Computed values

single Pt adatom on a free-standing pristine InSe monolayer by RPBE on r²SCAN+rVV10 geometries (remark: the same calculation in r2SCAN+rVV10 missed its lab check) -> E_ads at the most favorable site, referenced to the isolated atom, positive for binding 4.53 eV, energy at the top of the pass-through barrier, relative to the atom far from the sheet -2.49 eV